Simulation summary

When an O atom (bonded to 2 In and 1 Ga; 2.93 Å from the defect) at an O vacancy holding one H (charge -1; as H on metal; the missing O was bonded to 2 In and 1 Ga; nearest metals Ga at 1.5 Å, In at 2.0 Å, In at 2.6 Å, In at 3.2 Å and Ga at 3.2 Å) in amorphous In-Ga oxide (In:Ga = 2:1) is calculated with r2SCAN meta-GGA (remark: not checked against measurements; a learned potential made the glass; it may ionize in a larger cell; metals trap two of the electrons, and in HSE06 such forms are almost never as stable as charge +1; without the cell's charged background, about 0.2 eV higher per unit of positive charge; with the core hole its sign may differ), the initial-state O 1s core-level binding energy shift relative to the O average in the defect-free film is -0.48 eV and the initial-state oxygen 1s core-electron binding energy minus that of the same atom without the defect is -0.13 eV. When an O atom (bonded to 1 Ga and 2 Zn; 2.81 Å from the defect) at an O vacancy holding two H (charge +2; as one H on metal and a hydroxyl; the missing O was bonded to 1 Ga and 2 Zn; nearest metals Ga at 1.7 Å, Zn at 2.1 Å, Zn at 2.1 Å, Zn at 2.9 Å and Zn at 3.8 Å) in amorphous Ga-Zn-O with Ga:Zn = 1:1 is calculated with r2SCAN meta-GGA (remark: not checked against measurements; a learned potential made the glass; without the cell's charged background, about 0.2 eV higher per unit of positive charge; with the core hole its sign may differ), the initial-state O 1s core-level binding energy shift relative to the O average in the defect-free film is -0.32 eV and the initial-state oxygen 1s core-electron binding energy minus that of the same atom without the defect is 0.63 eV. We ran r2SCAN meta-GGA on an O atom (bonded to 3 Ga; 3.86 Å from the defect) at interstitial H (charge -1; as a hydroxyl; nearest metals Ga at 2.4 Å, Zn at 2.5 Å, Zn at 2.7 Å, Ga at 3.2 Å and Ga at 3.2 Å) in amorphous Ga-Zn oxide (Ga:Zn = 2:1) (remark: not checked against measurements; a learned potential made the glass; metals trap two of the electrons; without the cell's charged background, about 0.2 eV higher per unit of positive charge; with the core hole its sign may differ) and found that its initial-state O 1s core-level binding energy shift relative to the O average in the defect-free film is 0.61 eV and its initial-state oxygen 1s core-electron binding energy minus that of the same atom without the defect is 0.07 eV. We ran r2SCAN meta-GGA on an O atom (bonded to 3 Ga; 2.80 Å from the defect) at interstitial H (charge -1; as H on metal; nearest metals Ga at 1.5 Å, Zn at 2.0 Å, Ga at 3.0 Å, Ga at 3.3 Å and Ga at 3.3 Å) in amorphous Ga-Zn-O with Ga:Zn = 5:1 (remark: not checked against measurements; a learned potential made the glass; usually not the lowest form at this charge; includes a lasting rearrangement of the glass; without the cell's charged background, about 0.2 eV higher per unit of positive charge; with the core hole its sign may differ) and found that its initial-state O 1s core-level binding energy shift relative to the O average in the defect-free film is -0.22 eV and its initial-state oxygen 1s core-electron binding energy minus that of the same atom without the defect is 0.13 eV.